Simulation summary

1. K₂Ni(SeO₄)₂·6H₂O [P2₁/c, monoclinic]: r2SCAN+U site-projected magnetic moment of Ni 1.73 μ_B
2. ilmenite-type CoMnO₃: r2SCAN+U stiffness coefficient c11 352 GPa, stiffness coefficient c12 138 GPa, stiffness coefficient c13 124 GPa, stiffness coefficient c33 282 GPa, stiffness coefficient c44 67.8 GPa, stiffness coefficient c14 6.0 GPa
3. HgNiOsO₆ [P312, trigonal]: HSE06 maximum absolute site-projected moment within Ni spheres 1.64 μ_B
4. Li₂TlTmCl₆ [R-3, rhombohedral]: r2SCAN+rVV10 mean atomic volume 27.2 A^3/atom
5. CsCu₃TiS₄ [P2₁/m, monoclinic]: r2SCAN shifted to the HSE06 gap n(589 nm) at 8° from c 2.48, refractive index at 589 nm for light polarized along b 2.58, 589 nm index of refraction with vibration direction approximately normal to (100) 2.85
6. Sr2Ni2Ag [Immm]: r2SCAN C_abs/V of a small sphere in water (400–700 nm) 18 μm²/μm³, C_abs/V of a small sphere in water (700–1350 nm) 6.7 μm²/μm³
7. Sr₃Co₂TiO₉ [C2, monoclinic]: r2SCAN+U volume dependence of the magnetic moment, ∂ln m/∂ln V 0.26, inverse volume compressibility 134 GPa
8. Rb₂CuVS₄ [Fddd, orthorhombic]: r2SCAN+rVV10 energy spacing of the two uppermost valence bands 0.00 eV
9. Pd₅AuBi [P4/mmm, tetragonal]: r2SCAN electronic DOS at the Fermi energy 0.56 per eV per atom
10. In₂TaBr₈ [P-1, triclinic]: r2SCAN+rVV10 modulus of the Ta atomic spin moment with SO coupling 0.41 μ_B
11. CaIr₃Ga₄ [P4/mmm, tetragonal]: r2SCAN calculated VBM–CBM gap 0.00 eV
12. La2PS [R-3m]: r2SCAN+rVV10 calculated VBM–CBM gap 0.00 eV